{"formula": "rhombohedral BaTiO₃", "case": "Zr_Ba defect, atoms exchanged with reservoirs of the pure elements", "xc": "r2SCAN with HSE06 band edges", "remark": "not checked against measurements", "E_form (EF at midgap) [eV]": -1.11, "stable charge state q at midgap EF [e]": 2}
{"formula": "(111)-oriented bixbyite In₂O₃ with a bare surface", "case": "C atom (bonded to 3 H and N; C-N 1.46 Å; one of 5 alike) of intact adsorbed HfCp(NMe2)3, θ = 0.56 nm⁻²", "xc": "r2SCAN ΔSCF on r2SCAN+rVV10 geometries", "remark": "its lab check passed, but had no case like this; at best metastable, as a reacted form is lower", "EB(C 1s) (adsorbate-free surface E_vac = 0, calibrated to one experimental line) [eV]": 291.07}
{"formula": "amorphous indium gallium zinc oxide with an atomic ratio of In:Ga:Zn = 10:1:1", "case": "In atom (with a share of the trapped electrons; neighbours O at 2.09, 2.12, 2.12 and 2.20 Å; nearest metal Ga at 2.81 Å; 2.05 Å from the defect) at an O vacancy with one H 2.5 Å away (charge -1; as H on metal; the missing O was bonded to 3 In and 1 Ga; the metals nearest to the vacant site are Ga at 1.6 Å, In at 2.1 Å, In at 2.2 Å, In at 2.4 Å and In at 3.6 Å)", "xc": "r2SCAN meta-GGA", "remark": "a learned potential made the glass; the structure isn't a minimum in HSE06; metals trap two of the electrons, and in HSE06 such forms are almost never as stable as charge +1", "increase in s-electron count within the atomic sphere relative to the same atom without the defect": 0.05}
{"formula": "one ruthenium atom incorporated on the silicon sublattice of TiSi at 5.0 Å below the Si/Ti-terminated (210) face", "case": "axes b < c < a", "xc": "r2SCAN+rVV10 on rescaled rev-vdW-DF2 geometries", "remark": "the same calculation in rev-vdW-DF2 missed its lab check on pure metals", "Ru_Si defect formation energy with chemical potentials from solid Ru and solid Si [eV]": 1.57}